Computed values

Formula, Space group, System, Theory, Remark, Result
tetragonal NbCuAl, I4mm, "neutral Cu-on-Nb antisite (CuNb), 27-atom cell", r²SCAN, -, density of states within about 0.4 eV of the Fermi level 0.406 states/eV per atom
monoclinic Sc2Bi2Sb2Te9, Cm, "2D sheet, 1 layer", HSE06+D3(BJ), -, calculated band gap 1.39 eV
tetragonal Ir3PtAl4(110) surface, P4/mmm, 6.2 Å film, r²SCAN, -, calculated band gap 0.00 eV
hexagonal Zn2Mo3O8, P63mc, -, GGA-PBEsol, doubtful: this method may have relaxed the cell to another structure than the given one, energy of formation -1.86 eV per atom
monoclinic magnesium metavanadate (MgV2O6), C2/m, "neutral Ne at an interstitial site (Ne(i)), 54-atom cell, from the pure elements", HSE06, doubtful: it includes the strain energy of another functional's geometry, defect formation energy 0.34 eV
trigonal Mg3Cd3S2Se4, P3m1, "neutral Se interstitial (Se(i)), 36-atom cell, from the pure elements", SevenNet-l3i5+D3(BJ) (machine-learned potential), -, defect formation energy 1.28 eV
trigonal Ti2Sn3S8Se2, P3m1, "neutral Sn-on-Ti antisite (SnTi) (site 2 of 2), 45-atom cell", r²SCAN0, doubtful, calculated widest gap near the Fermi level 1.323 eV; calculated gap between filled and empty levels 1.323 eV
Ta2PtNiCu2Al2, P-4m2, -, LDA, -, density of states within about 0.4 eV of the Fermi level 0.485 states/eV per atom
orthorhombic Cd2HgS2Se(010) surface, Imm2, 4.2 Å film, r²SCAN, -, electron affinity 3.89 eV
Ba2Sr7, P-31m, "neutral Ba vacancy, 27-atom cell", r²SCAN+D4, "doubtful: the moment doesn't fit the electron count, so bands are partly filled on this k-mesh", net spin moment of the cell 8.414 μB; largest spin moment on one atom 0.397 μB
monoclinic Ni3Si4(001) surface, C2/m, 13.5 Å film, LDA, -, work function 4.71 eV
hexagonal Ta2PdAl3(10-10) surface, P63/mmc, 8.9 Å film, HSE06, -, density of states within about 0.2 eV of the Fermi level 0.497 states/eV per atom
Ti2PdCu2Zn2, R-3m, "neutral Zn-on-Pd antisite, 28-atom cell, from the pure elements", HSE06, doubtful: it includes the strain energy of another functional's geometry, defect formation energy 0.90 eV
monoclinic Ti2Te3, C2/m, -, r²SCAN, -, shortest distance between two atoms 2.727 Å
LiCaGaN2, P21/c, "(010) surface, 6.9 Å film", HSE06, -, calculated smallest direct gap 2.672 eV
rhombohedral ordered LaP0.5As0.5(11-20) surface, R-3m, 8.5 Å film, r²SCAN, -, ionization potential 3.53 eV